Calculations on positive charge carriers (holes) in magnesium zirconium nitride (MgZrN2) (Pnma, #62) with r2SCAN with spin–orbit coupling yield a Seebeck coefficient S at T = 600 K and doping concentration 1e+18 cm⁻³ of 545 μV K⁻¹, a Seebeck coefficient S at T = 600 K and doping concentration 1e+19 cm⁻³ of 349 μV K⁻¹, a Seebeck coefficient S at T = 600 K and doping concentration 1e+20 cm⁻³ of 167 μV K⁻¹ and a Seebeck coefficient S at T = 600 K and doping concentration 1e+21 cm⁻³ of 64 μV K⁻¹.